When BLuPd (P6₃/mmc, #194) is calculated with r2SCAN, the heat of formation is -0.46 eV/atom.
We ran r2SCAN on CaF₄Tl₂ (Pbam, #55) and found that its heat of formation is -2.85 eV/atom.